Simulation summary

Formula	Space group	Case	Theory	Minimum optical phonon frequency ω<sub>min</sub> at the Γ point (imaginary modes negative) [cm-1]
BiTeCl	P6<sub>3</sub>mc, no. 186	biaxial ε<sub>∥</sub> = +2%, (0001) plane	r2SCAN+rVV10	20.32